Calculated properties

ordered Si0.5Ge0.5 (P63/mmc) by DFT (PBE) → atomic volume 18.3 Å³/atom
ordered Mg0.5Zn0.5O (P3m1), P3m1 ordered phase, 33% dissimilar pairs by rigid-ion Morse (force field) → atomic volume 11.8 Å³/atom